Calculated properties

HSE06 on r2SCAN geometries gives an O atom (bonded to 4 Zn; 3.02 Å from the defect) at an O vacancy (charge 0; the missing O was bonded to 1 Ga and 2 Zn; nearest metals Ga at 1.5 Å, Zn at 1.5 Å, Zn at 2.2 Å, Zn at 3.2 Å and Zn at 3.6 Å) in amorphous Ga-Zn oxide (Ga:Zn = 1:5) (remark: such values missed their lab check; a learned potential made the glass) a quadrupole coupling C_Q of ¹⁷O of 3.99 MHz.
GGA-PBEsol predicts that antipolar orthorhombic (Pbca) HfO2 doped with 6.25 cat.% Nd, charge-compensated by oxygen vacancies on 1.56% of the O sites (on a (001) polar-phase template at 0% epitaxial strain, in its own energetically favored orientation, one Hf30Nd2O63 quasirandom configuration) (remark: not checked against measurements) has a shortest edge of the pseudocubic cell of 5.041 Å, a middle edge of the pseudocubic cell of 5.076 Å and a longest edge of the pseudocubic cell of 5.254 Å.
PBEsol on rescaled r2SCAN geometries gives a freestanding 1.25 nm thick membrane with (110) surface orientation, made of osmium monosilicide [Pm-3m, no. 221] (6-atomic-layer film with current flowing along [1-10] at 300 K) (remark: not checked against measurements) a ballistic conductance per width of 7.66 G₀/nm, a ballistic conductance per cross-sectional area of 0.476 ×10¹⁵ S/m², a ratio to the bulk's ballistic conductance per area of 1.01 and a ratio to the bulk's conductivity (at the same constant relaxation time) of 0.473.
GGA-PBEsol predicts that randomly distributed substitutional In on Al sites in nickel monoaluminide [Pm-3m, no. 221] (c = 6.1/100 per lattice site, or 12% relative to Al sites only) has a density of states at the Fermi level of 0.40 states/(eV atom).
r2SCAN on rescaled PBEsol geometries gives a freestanding 0.79 nm thick membrane with (0001) surface orientation, made of cobalt [P63/mmc, no. 194] (4 atomic layers thick, top surface covered by an ordered chlorine overlayer at 9.6 atoms nm⁻², T = 300 K, current ∥ [1-100]) (remark: not checked against measurements; a lower magnetic state may have been missed; the adsorbed atoms are so close that they probably repel and overlap) a ballistic conductance per width (Fermi level shifted by -0.2 eV) of 10.2 G₀/nm, a ballistic conductance per width (Fermi level shifted by -0.1 eV) of 10.5 G₀/nm, a ballistic conductance per width (Fermi level shifted by +0.1 eV) of 10.1 G₀/nm and a ballistic conductance per width (Fermi level shifted by +0.2 eV) of 11.4 G₀/nm.
HSE gives Sr on Hf's site next to a vacancy of O in monoclinic HfO2 [P21/c] (charge +1, spin 1/2, on the O site with 3 Hf at a mean 2.08 Å, about C1 symmetry, nucleus: Sr with 7 O at 2.29 to 3.08 Å, part of the defect, 2.34 Å from the atom with the most spin) (remark: this charge is never the stable one; the isotropic part lacks core polarization) a principal ⁸⁷Sr hyperfine value (smallest in size) of -4.72 MHz, a principal ⁸⁷Sr hyperfine value (middle in size) of -4.91 MHz and a principal ⁸⁷Sr hyperfine value (largest in size) of -17.1 MHz.
G0W0@ωB97X-D3(BJ)//ωB97X-D3(BJ) predicts that gaseous GeCl3(OEt) (name: trichloro(ethoxy)germane) has a binding energy of occupied level 7 (counted from the highest, with levels of like energy grouped) of 14.1 eV, a binding energy of occupied level 8 (counted from the highest, with levels of like energy grouped) of 14.2 eV, a binding energy of occupied level 9 (counted from the highest, with levels of like energy grouped) of 14.7 eV, a binding energy of occupied level 10 (counted from the highest, with levels of like energy grouped) of 15.2 eV, a binding energy of occupied level 11 (counted from the highest, with levels of like energy grouped) of 16.3 eV and a binding energy of occupied level 12 (counted from the highest, with levels of like energy grouped) of 16.8 eV.
r2SCAN + Landauer transport gives P at the [001] Σ17 (410) symmetric tilt GB in fcc Cu (substitutional at Cu site, 1.26 solute atoms/nm²) (remark: this method missed its lab check on pure metals' clean boundaries; may not be converged) a specific resistance added to the clean boundary's of 0.104 fΩ m², a specific resistance of 0.233 fΩ m², a mean electron reflection probability of 21.0 % and a Landauer conductance per area of 0.8981 ×10¹⁵ S/m².
ωB97M-V/SMD//B3LYP-D4 with no outer waters gives [Ba(C2H3O2)(H2O)8]+ in water (tricapped trigonal prismatic, singlet, ligand bound by 1 carboxyl O; ligand, in any protonation state: acetate) a HOMO energy of -10.027 eV, a LUMO energy (may be a diffuse state) of 0.276 eV, a continuum solvation energy of -345.3 kJ/mol and a dipole moment (about the center of mass) of 15.38 D.
r2SCAN+rVV10//rev-vdW-DF2 predicts that Si3H8* → SiH3SiH2SiH2* + H* on CoSi(100) (Co/Si-terminated) with 0.6 nm⁻² of preadsorbed 1,4-diisopropyl-1,4-diazabutadiene (1.56 nm² cell, iPr-dad: 1,4-diisopropyl-1,4-diazabutadiene) (remark: the same calculation in rev-vdW-DF2 missed its lab check on clean surfaces' barriers; the slab's lower magnetic state isn't used) has an energy of the transition state relative to the gas-phase reactant of -3.51 eV.
harmonic transition-state theory on rev-vdW-DF2 gives decomposition of surface-bound Ru(cyclo-CH2CHCHCHCHCH) to adsorbed Ru and adsorbed cyclo-CH2CHCHCHCHCH on ruthenium (10-11) (remark: this method missed its lab check on barriers; an adsorbate's ring lies on the surface, and has nearly left its metal; the barrier may be too low, as DFT didn't follow the whole path) a log10 of the forward rate constant in s⁻¹ (200 °C) of 6.9, a log10 of the forward rate constant in s⁻¹ (300 °C) of 7.9 and a log10 of the forward rate constant in s⁻¹ (400 °C) of 8.7.
r2SCAN with HSE06 band edges gives Ar_i in ordered Sc0.125Al0.875N [Cm, no. 8] (atomically ordered alloy) (remark: the carriers may be the host's own; a lower state may be missing; a charge may not be stable; the host's gap may be too narrow; not converged with the cell's size) a transition level above valence band (+1/0) of 1.93 eV and a transition level below conduction band (+1/0) of 3.42 eV.